Computed values

crystal	symmetry	theory	remark	energy of mixing from ZnGeN2 and ZnSnN2 in the Pna21 structure [meV/atom]
Zn₄Sn₃GeN₈	P1	TM	doubtful: it includes the strain energy of another functional's geometry	8.718